DFT results

We ran r²SCAN on the (10-11) rhombohedral Ca2Zn17 surface [R-3m] and found that its r2SCAN E_ads(CH4, molecular) is -0.21 eV.